First-principles data

PBEsol predicts that Se_N in beta-silicon nitride (N site at Wyckoff position 2c (3-fold axis), q = +1) (remark: its small supercell probably lowers the symmetry) has an on-site force constant of Se (softest direction) of 5.7 eV/Å², an on-site force constant of Se (intermediate direction) of 28.5 eV/Å² and an on-site force constant of Se (stiffest direction) of 28.5 eV/Å².